Computed values

crystal; space group; measured; theory; remark; formation energy per atom [eV per atom]
Li2PbO3; C2/c; -; DFT (PBEsol); -; -1.49
monoclinic MgHgSe₂; Cm; -; DFT-LDA; doubtful: it includes the strain energy of another functional's geometry; -0.70
rhombohedral ScInGaAlO₆; R3; -; MS0; -; -2.59
monoclinic Cd₆SSe₄Te; C2; -; PET-MAD-S 1.6 (machine-learned potential); -; -0.73
tetragonal Pd₇InGe₂; I4/mmm; -; rev-vdW-DF2; doubtful: it includes the strain energy of another functional's geometry; -0.40
HfZrTa2Si2; I4mm; -; DFT (PBEsol); -; -0.73
trigonal Ti₄Nb₃Pt₂; P-3m1; -; PET-OMat-S (machine-learned potential); -; -0.48
cubic ScRuNiZn; F-43m; -; BLYP; doubtful: it includes the strain energy of another functional's geometry; -0.33
Ni3Al; P63/mmc; Ni3Al (Pm-3m): formation enthalpy = -153.1 kJ/mol, or -0.3967 eV/atom; DFT-LDA; -; -0.46
cubic Ca₂RuAlO₆; Fm-3m; -; MACE-MPA-0 (machine-learned potential); not the ground state; -2.42
Ba3CaW2O6F8; P1; -; r2SCAN meta-GGA; doubtful: it includes the strain energy of another functional's geometry; -3.41
orthorhombic Zr₆SnGeSi₂; Amm2; -; DFT-LDA; doubtful: it includes the strain energy of another functional's geometry; -0.83